We ran ωB97X-D3(BJ) on the transition state of the gas-phase ligand metathesis of Sn(CH$_3$)$_4$ with GeH$_4$ yielding SnH(CH$_3$)$_3$ and GeH$_3$CH$_3$ (singlet PES) and found that its Ge-C distance (forming bond) is 2.33 Å and its Ge-C Mayer bond order (forming bond) is 0.51.